Calculated properties

formula	case	method	remark	segregation energy from layer 9 to layer 2, negative if favorable [eV]	segregation energy to the 3rd atomic layer from the 9th, under a dimer row (negative = energetically favored) [eV]	E_seg(9→4), site below a dimer row, negative = favourable [eV]
adsorbate-free Si(001)-(2×1) strained biaxially by +3.0% in the surface plane	neutral In atom on Si's site, 2.51 nm² slab cell	HSE06-D3(BJ)//r2SCAN+rVV10	r2SCAN+rVV10 missed its lab check; a bare dimer is flat rather than buckled in some state; a structure isn't fully relaxed; includes a rearrangement of the surface; its electronic state is in doubt; on this stretched face a flat dimer may be lower; the reference has a trapped carrier, so it depends on that one's depth	-0.97	-0.92	-1.47